{"formula": "K6FeSi8", "sg": "P-1", "case": "no spin", "xc": "r2SCAN meta-GGA", "calculated least direct gap [eV]": 0.62}
{"formula": "SrPu2O4", "sg": "Pnma", "xc": "HSE06 hybrid DFT", "calculated least direct gap [eV]": 1.91, "calculated band gap with spin-orbit coupling [eV]": 1.77}
{"formula": "AgScS2", "sg": "P3m1", "xc": "HSE06 hybrid DFT", "calculated least direct gap [eV]": 3.09, "calculated band gap with spin-orbit coupling [eV]": 2.54}
{"formula": "Ti5Fe2Ru8Sn2Si3", "sg": "R-3m", "xc": "HSE06 hybrid DFT", "calculated least direct gap [eV]": 0.39}